Calculated properties

Calculations on RbKAuAs (Amm2) with DFT-PBEsol (remark: without LO-TO splitting) yield a top optical phonon of 212 cm-1.
Calculations on Hg2Zn3CdS5Se (No. 8) with DFT-PBEsol (remark: without LO-TO splitting) yield a top optical phonon of 317 cm-1.
Calculations on hexagonal titanium diboride (+1.2% biaxial strain parallel to (10-10)) with HSEsol (remark: without LO-TO splitting) yield a top optical phonon of 934 cm-1.
With vdW-DF-cx, we obtain for RbBrF2 (No. 166) (-2.25% biaxial strain in (0001), no Poisson relaxation) (remark: without LO-TO splitting) a top optical phonon of 466 cm-1.
Calculations on LaBaH5 (No. 15) with hybrid DFT (HSE06) (remark: without LO-TO splitting) yield a top optical phonon of 1206 cm-1.
Calculations on AuTlBr4 (C2/m) (-1.5% biaxial strain in the (010) plane) with r2SCAN+rVV10 (remark: without LO-TO splitting) yield a top optical phonon of 243 cm-1.
Calculations on SnNiSb (No. 31) with DFT-PBEsol (remark: without LO-TO splitting) yield a top optical phonon of 245 cm-1.
With PET-OMat-S (machine-learned potential), we obtain for PbMo3 (No. 223) (fixed Mo3Sn cell) (remark: without LO-TO splitting) a top optical phonon of 228 cm-1.
With hybrid DFT (HSE06), we obtain for PdSr3Ba2 (No. 71) (-0.8% biaxial strain parallel to (001)) (remark: without LO-TO splitting) a top optical phonon of 134 cm-1.
With hybrid DFT (HSE06), we obtain for TiHf3CN3 (No. 47) (remark: without LO-TO splitting) a top optical phonon of 660 cm-1.
Calculations on Sr2TeBr2 (No. 166) (uniaxial strain ε = +2.25% along [0001]) with rVV10 (remark: without LO-TO splitting) yield a top optical phonon of 157 cm-1.
Calculations on Al3InNSb3 (No. 160) with DFT (r2SCAN) (remark: without LO-TO splitting) yield a top optical phonon of 694 cm-1.